Simulation summary

compound  symmetry  functional  formation energy referenced to the Fm-3m phases of LiF and AgF [meV/atom]
LiAgF2  #123  optB88-vdW  211.6